r2SCAN+rVV10 gives the (21-30) surface of low-temperature phase MnBi (space group P63/mmc) a work function of 4.26 eV.
DFT (r2SCAN) predicts that Ni$_3$B (space group Pnma) (slab: large) has an adsorption energy of N by r2SCAN of -0.46 eV and an adsorption energy of N less that of O by r2SCAN of -0.03 eV.
r2SCAN0 predicts that NaSr4GdYAl(BO3)6 (space group P1) has a volume of 11.7 Å³ per atom.
G0W0 from r2SCAN predicts that MgB$_{12}$ (space group Fm-3m) has a theoretical band gap by G0W0 of 1.10 eV.
hybrid DFT (HSE06) predicts that Ba2As7Br (space group P21/m) has a theoretical least direct gap of 1.86 eV.
DFT (r2SCAN) gives ZnAs2O4 (space group P21/c) a shear modulus of 13 GPa and a Young's modulus of 35 GPa.
DFT (r2SCAN) predicts that MnTcO5 (space group I-4) (remark: the magnetic order is undecided) has a net magnetic moment of 0.57 μB per atom.
DFT (r2SCAN) predicts that CaZr$_4$O$_4$ (space group P2/m) has a volume of 16.5 Å³ per atom.
DFT (r2SCAN) gives Al4As6O21 (space group P-62c) a density of 3.03 g/cm³, an energy above competing phases of 81 meV/atom and a cohesive energy of 4.82 eV/atom.
DFT (r2SCAN) gives Na3Pd12Ag (space group Im-3m) a density of 9.68 g/cm³, an energy above competing phases of 95 meV/atom, a cohesive energy of 3.47 eV/atom and a states at Fermi level of 1.02 per eV per atom.
hybrid DFT (HSE06) gives La12BiNb3O28 (space group Pm) a net magnetic moment of 0.00 μB per atom.
HSEsol gives Ag$_5$MgBeAl$_5$Te$_{12}$ (space group C2) a theoretical band gap of 2.09 eV.
DFT (r2SCAN) predicts that Y2IrO6 (space group P21/c) has a density of 6.60 g/cm³, an energy above competing phases of 38 meV/atom and a cohesive energy of 6.07 eV/atom.
r2SCAN+rVV10 predicts that Cd$_2$Be$_3$Se$_4$S (space group Cmc2$_1$) has a formation energy of -0.87 eV per atom.
DFT (r2SCAN) gives the (001) surface of tetragonal Ta5WCrC5 (space group #107) an adsorption energy of H by r2SCAN of -0.31 eV, an adsorption energy of S by r2SCAN of -1.30 eV and an adsorption energy of H less that of S by r2SCAN of 0.99 eV.
DFT (r2SCAN) gives ReIr$_7$(111) surface (space group Fm-3m) a surface energy of 2.54 J/m².
r2SCAN+U+rVV10 gives CuMg(OH)$_4$ (space group C2/c) a bulk modulus of 36 GPa.
an independent-particle absorption spectrum (r2SCAN+rVV10, shifted to HSE06's gap) predicts that Tm$_7$P$_3$S$_6$ (space group P-31m) (gap: HSE06, wavelength: 589, thickness: 500) (remark: 4f levels left out) has a theoretical height of the onset of absorption above the band gap of 1.09 eV, a refractive index at 589 nm of 3.54 and a birefringence at 589 nm of 0.552.
r2SCAN+rVV10 predicts that BeWO$_4$ (space group I-4) has a hole self-trapping energy of 0.46 eV and a depth of the self-trapped hole's level of 1.21 eV.
DFT (r2SCAN) gives RbSr$_2$La$_2$BiCu$_3$O$_{10}$ (space group P-1) a formation energy of -2.16 eV per atom.
r2SCAN+rVV10 gives AgCdAuSnS$_4$ (space group I-4) a volume of 24.0 Å³ per atom.
DFT (r2SCAN) predicts that Ti$_8$VB$_{18}$ (space group P6/mmm) has an energy above competing phases of 1 meV/atom and a states at Fermi level of 0.17 per eV per atom.
DFT (r2SCAN) predicts that NbPtAl(121) surface (space group Imma) has a surface energy of 2.13 J/m².
DFT-PBEsol gives ReB$_3$ (space group P-6m2) a volume of 8.3 Å³ per atom.